DFT results

Compound, Space group, Theory, Result
SrIr2, Fd-3m, r2SCAN, formation enthalpy -0.33 eV atom⁻¹
Mn2C(111) surface, Pnnm, r2SCAN, work function Φ 4.31 eV